Simulation summary

We ran transition-state theory on ωB97M-V//r²SCAN+rVV10 on the reaction O-H* + SiH3(NiPr2) → O-SiH3* + HNiPr2 (SiH3(NiPr2) = (diisopropylamino)silane) on OH-terminated amorphous SiO2 (4.1 OH nm⁻²) (10 Pa gas pressure, 1.45 nm² cell) (remark: r2SCAN+rVV10 missed its lab check on sticking probabilities; one patch of a glass that a learned potential made; the reference surface relaxed to a lower form; the slab has a lower form) and found that its log10 of the net rate per site in s⁻¹, ignoring competing reactions (150 °C) is 4.3, its log10 of the net rate per site in s⁻¹, ignoring competing reactions (250 °C) is 4.0, its log10 of the net rate per site in s⁻¹, ignoring competing reactions (350 °C) is 3.1 and its log10 of the net rate per site in s⁻¹, ignoring competing reactions (450 °C) is 2.3.